r²SCAN predicts that Mn8SiV7 (R3m, #160) has an enthalpy of formation of -0.23 eV per atom.
r2SCAN+rVV10 predicts that Al4As2Se3 (I41/amd) has a ρ of 3.79 g/cm^3, an energy relative to the most stable decomposition products of 21 meV per atom and a cohesive energy (E_coh) of 4.05 eV per atom.